AlRuSc2 in P4/mmm was studied in r²SCAN, where its bare Drude plasma energy equals 4.60 eV, its smallest principal value of unscreened ħω_p equals 4.27 eV, its lowest plasmon frequency equals 13.39 eV, its solar absorptance α_s (opaque) equals 47 %, its light transmittance τ_v of a 10 nm layer equals 20 % and its hyperbolic spectral bandwidth Δ(ħω) equals 0.00 eV. Al4CuCa in Cmcm was studied in r²SCAN, where its bare Drude plasma energy equals 4.82 eV, its smallest principal value of unscreened ħω_p equals 3.67 eV, its lowest plasmon frequency equals 14.32 eV, its −Re(ε)/Im(ε) at a wavelength of 633 nm equals 0.12, its solar absorptance α_s (opaque) equals 33 % and its light transmittance τ_v of a 10 nm layer equals 13 %. RhSc6Te2 in P-62m was studied in r²SCAN, where its bare Drude plasma energy equals 2.00 eV, its smallest principal value of unscreened ħω_p equals 1.48 eV, its lowest plasmon frequency equals 15.18 eV, its −Re(ε)/Im(ε) at a wavelength of 633 nm equals 0.18, its solar absorptance α_s (opaque) equals 48 % and its light transmittance τ_v of a 10 nm layer equals 39 %. ZnSc2La in P4/mmm was studied in r²SCAN, where its bare Drude plasma energy equals 3.74 eV, its smallest principal value of unscreened ħω_p equals 0.70 eV, its lowest plasmon frequency equals 11.96 eV, its −Re(ε)/Im(ε) at a wavelength of 633 nm equals 0.08, its solar absorptance α_s (opaque) equals 38 % and its light transmittance τ_v of a 10 nm layer equals 20 %.